Simulation summary

Within r²SCAN, Mg2Ti3SnO10 (Cm) (remark: doubtful: it includes the strain energy of another functional's geometry) is found to have an energy of mixing from MgTi2O5 and MgSn2O5 in the Cmcm structure of 18.65 meV/atom.